DFT results

V_O near the Al2O3/GaN(0001) interface, 1.1 Å into the amorphous Al2O3 from interface 1, the Ga face, (0001), of GaN against Al2O3, at a site bonded to 2 Al + 1 Ga, Fermi level at the VBM of GaN, against O2 molecules by DFT (r2SCAN) (remark: one site in one model; includes a wider rearrangement of the stack; not converged with the cell's size; not checked against measurements) => formation energy for a defect charge of +1 4.21 eV
gas-phase silylation reaction TaCl5 + SiHCl3 → Ta(SiCl3)Cl4 + HCl by ωB97X-D3(BJ) => activation entropy at 298 K and 1 bar relative to the separated reactants on the singlet surface -175.1 J/(mol K), zero-point energy correction to the activation enthalpy from separated reactants (singlet pathway) -4.7 kJ/mol
gas-phase ion-pair formation e⁻ + Zr(NH2)(NMe2)2 → Zr(NH2)(NMe2)⁺ + NMe2⁻ + e⁻ by PBE0-D3(BJ)//ωB97X-D3(BJ) (remark: not checked against measurements) => 0 K thermochemical threshold energy 9.12 eV
anti-post-perovskite V3PN, (011)-oriented single crystal, current in the (011) plane at 90° to [100], completely diffuse boundary scattering at the surfaces by r2SCAN + a Boltzmann size-effect model (remark: not checked against measurements; its bulk resistivity comes from a calculation that missed its lab check; the mean free path is too short for Boltzmann transport to be reliable) => resistivity at 295 K for a film thickness of 5 nm 93.7 μΩ·cm, resistivity at 295 K for a film thickness of 10 nm 85.6 μΩ·cm, resistivity at 295 K for a film thickness of 20 nm 81.9 μΩ·cm
monoclinic hafnium oxide (P21/c, #14), Ba(Hf) center, total spin moment of 1 μB in the -1 charge state and 0 μB in the -2 charge state by hybrid DFT (HSE06) (remark: one charge is never the lowest (negative U); such values missed their lab check) => FWHM at 0 K of the luminescence from electron capture by a centre of charge -1 0.56 eV
trigonal Pt2Al3 (P-3m1, #164), off-center C_Al, Al (1a) site by PBEsol + defect scattering theory (remark: not checked against measurements) => Tr(Δρ_0)/(3c) (c → 0) 14.2 μΩ cm per at.%
gas-phase reaction Hf(CH3O)(MeCp)2(CH3) → Hf(HCHO)(MeCp)2 + CH4 by transition-state theory on ωB97M-V//PBE0-D3(BJ) with Lindemann falloff (remark: this method missed its lab check on main-group rates) => log10 of the rate coefficient in s⁻¹ at 300 °C with N2 as bath gas at 100 Pa -3.2
clean anatase TiO2(101) surface, etch step *Ti + *OH + HBr(g) → *Ti-Br + H2O(g) (HBr turning OH into H2O; once the site has reacted with 1 HBr), periodic slab with a lateral area of 1.16 nm² by r2SCAN+rVV10 => ZPE correction to E_a (adsorbed state → TS) -0.02 eV, ΔZPE (separated reactants → TS) 0.00 eV, ΔE_ZPE of adsorption into the pre-reaction state 0.02 eV, ΔZPE of reaction (isolated reactants to isolated products) 0.07 eV
non-crystalline In–Ga–Zn oxide with [In]:[Ga]:[Zn] = 1:1:4, In atom (neighbours O at 1.97, 2.11, 2.12, 2.23 and 2.26 Å; nearest metal Zn at 3.07 Å), pristine structure from quench run 1 by r2SCAN ΔSCF (remark: not checked against measurements; a learned potential made the glass) => indium 3d core-level binding energy minus its mean value in the film without defects -0.31 eV
unsupported 7-cation-layer slab model of the rutile (P42/mnm) GeO2 (001) surface, clean surface by r2SCAN+rVV10 (remark: not checked against measurements) => average net cation charge from Bader analysis in cation layer 1 from the surface, mean of both surfaces 2.38 e, average net cation charge from Bader analysis in cation layer 2 from the surface, mean of both surfaces 2.53 e, average net cation charge from Bader analysis in cation layer 3 from the surface, mean of both surfaces 2.58 e, average net cation charge from Bader analysis in cation layer 4 from the surface, mean of both surfaces 2.58 e
zinc blende silicon carbide, Fe(i) center, in the q = +2 charge state by DFT (r2SCAN) => shortest Fe–Si distance around Fe (×4) 2.09 Å, k_stretch(Fe–Si) for the 4 nearest Si atoms 14.3 eV/Å², shortest Fe–C distance around Fe (×6) 2.16 Å, k_stretch(Fe–C) for the 6 nearest C atoms 4.8 eV/Å²
free pair of neutral carbon and selenium atoms, most stable electronic state found, E = 0 for the dissociated atoms by scalar-relativistic PBE0 (remark: not checked against measurements) => interaction energy at a separation of 0.4 Å 843.2 eV, interaction energy at a separation of 0.45 Å 602.6 eV, interaction energy at a separation of 0.5 Å 440.4 eV, interaction energy at a separation of 0.6 Å 250.4 eV, interaction energy at a separation of 0.7 Å 152.1 eV, interaction energy at a separation of 0.8 Å 94.23 eV
gas-phase reaction Al(C2H5)2(dmap) → Al(CH3N(CH3)CHCH(CH3)O)(C2H5) + C2H6, dmap: 1-dimethylamino-2-propoxide by transition-state theory on ωB97M-V//PBE0-D3(BJ) with Lindemann falloff (remark: this method missed its lab check on main-group rates) => log10 of the rate coefficient in s⁻¹ at 300 °C with N2 as bath gas at 100 Pa -9.9
non-crystalline In–Ga–Zn oxide with [In]:[Ga]:[Zn] = 1:3:6, Ga atom (neighbours O at 1.83, 1.92, 1.92 and 2.12 Å; nearest metal In at 2.94 Å; 1.5 Å from the defect) at an O vacancy (charge +1; the missing O was bonded to 2 Ga and 1 Zn; nearest metals Ga at 1.5 Å, Ga at 1.6 Å, Zn at 3.0 Å, Zn at 3.1 Å and Zn at 3.5 Å) by HSE06 on r2SCAN geometries (remark: not checked against measurements; a learned potential made the glass; this method's Ga and In couplings were 30 to 70% too small in two measured radicals; the isotropic part lacks core polarization; this form is never the stable one in HSE06) => ⁶⁹Ga isotropic hyperfine coupling constant 663 MHz, gallium-69 principal hyperfine value of least magnitude 633 MHz, ⁶⁹Ga hyperfine tensor eigenvalue of second-largest magnitude 635 MHz, principal value of A(⁶⁹Ga) with the largest magnitude 720 MHz
Cu(111) (clean surface), reaction Hf(NMe2)4 → Hf(NMe2)3* + NMe2* (Hf(NMe2)4 = tetrakis(dimethylamido)hafnium) at a full inhibitor layer of butylphosphonic acid (bound by BuPO3H2 → PC4H10O3* + ½ H2; 5.4 per nm²), 1.48 nm² surface unit cell, gas-phase pressure of 10 Pa by transition-state theory on r2SCAN+rVV10 (remark: not checked against measurements; a surface atom is drawn up, over an unknown barrier; from a constrained structure, not a true saddle; its electronic state is in doubt; with estimated vibrations) => log10 of the attempt frequency for reaction from the adsorbed state in s⁻¹ at 250 °C 9.9, common logarithm of the forward reaction rate coefficient (per second, from the adsorbed state) at 250 °C -30.7
(001)-oriented polar orthorhombic HfO2 (space group Pca2_1) between short-circuited (110)-oriented tantalum electrodes, 8 cation planes thick, bcc Ta strained to fit the film, abrupt single-domain model, polarization counted from cubic fluorite, at the interface that the polarization points toward by r2SCAN+rVV10 (remark: not checked against measurements) => interplanar distance from the film's interfacial cation layer to the nearest electrode plane 2.63 Å, buckling Δz of the first electrode plane 0.69 Å, σ_Bader (electrode half next to the interface) 0.78 e/nm², average Bader charge of the film's outermost O atoms -1.32 e, Δz_max of the film's O beyond its outermost cations 1.04 Å
bare Ru(0001), reaction C6H17N2Si* + H2O → SiMe2(NMe2)2 + OH* at a full inhibitor layer of bis(dimethylamino)dimethylsilane (bound by SiMe2(NMe2)2 → SiC6H17N2* + ½ H2; 1.9 per nm²), 1.57 nm² cell by rev-vdW-DF2//r2SCAN+rVV10 (remark: r2SCAN+rVV10 missed its lab check on layers' densities and losses; the reference surface relaxed to a lower form) => barrier height measured from the adsorbed state 0.84 eV, E_TS relative to the separated reactants 0.51 eV, reaction energy before product desorption, relative to the separated reactants -0.09 eV, reaction energy from the separated reactants to the separated products 0.56 eV, by-product desorption energy 0.65 eV
InGaZnO4 quenched into the amorphous state at 270 K ps⁻¹, Zn atom (bonded to 4 O at 1.92 to 2.15 Å), pristine structure from quench run 7 by DFT (r2SCAN) (remark: such values missed their lab check; a learned potential made the glass) => C_Q(⁶⁷Zn) 30.0 MHz, electric field gradient asymmetry parameter 0.58
diamond cubic silicon (Fd-3m, #227), B(i) center, charge 0, spin 1/2, about Cs symmetry, nucleus: Si with 4 Si at 2.34 to 2.35 Å, 3.48 Å from the atom with the most spin, mean of 2 alike by hybrid DFT (HSE06) (remark: this charge is never the stable one; the isotropic part lacks core polarization) => smallest-magnitude principal value of the ²⁹Si hyperfine tensor -23.4 MHz, ²⁹Si A-tensor principal component of second-largest magnitude -24.8 MHz, ²⁹Si A-tensor eigenvalue of greatest magnitude -34.1 MHz
free pair of neutral oxygen and sulfur atoms, energies in the center-of-mass system, collision at zero impact parameter, lowest state found by scalar-relativistic Hartree-Fock (remark: not checked against measurements) => classical turning point at 1 eV 1.197 Å, classical turning point at 3 eV 1.151 Å, classical turning point at 10 eV 1.055 Å, classical turning point at 30 eV 0.921 Å, classical turning point at 100 eV 0.739 Å, classical turning point at 300 eV 0.531 Å
Ce-substituted HfO2 (monoclinic, P21/c) with a Ce cation fraction of 6.25%, 0 GPa, Hf30Ce2O64 quasirandom supercell, single configuration by HSE06 on r2SCAN+rVV10 geometries (remark: not checked against measurements) => energy above the polar orthorhombic phase (Pca2_1) -56.1 meV per formula unit
a-Al2O3 (7.2 OH/nm²), reaction [C4H9O3P]H* + Hf(NMe2)4 → [C4H9O3P]Hf(NMe2)3* + HNMe2 (Hf(NMe2)4 = tetrakis(dimethylamido)hafnium) at a full inhibitor layer of butylphosphonic acid (bound by BuPO3H2 + OH* → PC4H10O3* + H2O; 5.4 per nm²), 1.11 nm² surface unit cell, gas-phase pressure of 10 Pa by transition-state theory on HSE06-D3(BJ)//r2SCAN+rVV10 (remark: not checked against measurements; from a constrained structure, not a true saddle; one patch of a glass that a learned potential made; the reference layer relaxed to a lower form; the slab has a lower form; the top may be a constrained point on the way into the layer; with estimated vibrations) => Arrhenius activation energy for reaction from the adsorbed state (250 °C) 1.16 eV, common logarithm of the forward reaction rate coefficient (per second, from the adsorbed state) at 250 °C -1.3, log10 of the reaction probability at 250 °C -15.1
interstitial O near the interface of amorphous SiO2 on amorphous InGaZnO4, 1.1 Å into the amorphous InGaZnO4 from interface 2, bonded to 3 In at charge +2, bonded to 1 Ga + 2 Zn at charge -2 by DFT (r2SCAN) (remark: one site in one model; the defect moves or rebonds away from this site; not converged with the cell's size; the same calculation in HSE06 missed its lab check) => U_eff (q = -1) -0.17 eV
gas-phase dissociation Mo(NCMe)⁺ (rearranged) → Mo⁺ + MeCN, NCMe: acetonitrile by ωB97M-V//ωB97X-D3(BJ) (remark: not checked against measurements) => 0 K dissociation energy 2.09 eV